formula	symmetry	case	functional	remark	⁶¹Ni isotropic hyperfine coupling constant a_iso [MHz]
anatase TiO2	I41/amd	Ni on Ti's site, charge -2, spin 1, about D2d symmetry, nucleus: Ni with 6 O at 2.01 to 2.09 Å, part of the defect and with the most spin	DD-PBE0 on HSE06 geometries	transition-metal guests' couplings missed their lab check; much of the isotropic part may be the PAW potential's error; the orbital term is left out, and may be large	66.7
alpha-alumina	#167	Ni_Al center, charge -2, spin 1/2, about C1 symmetry, nucleus: Ni with 4 O at 1.97 to 2.24 Å, part of the defect and with the most spin	DD-PBE0 on HSE06 geometries	transition-metal guests' couplings missed their lab check; much of the isotropic part may be the PAW potential's error; the orbital term is left out, and may be large	75.9
A-lanthanum oxide	-	Ni_La center, charge -2, spin 1/2, about C1 symmetry, nucleus: Ni with 3 O at 1.94 to 2.10 Å and 2 La at 3.00 to 3.02 Å, part of the defect and with the most spin	PBEsol on HSE06 geometries	transition-metal guests' couplings missed their lab check; much of the isotropic part may be the PAW potential's error; the orbital term is left out, and may be large	7.00
aluminum nitride (AlN)	-	Ni_Al center, charge -1, spin 1, about Cs symmetry, nucleus: Ni with 4 N at 2.01 to 2.03 Å, part of the defect and with the most spin	hybrid DFT (HSE06)	transition-metal guests' couplings missed their lab check; much of the isotropic part may be the PAW potential's error; the orbital term is left out, and may be large	48.9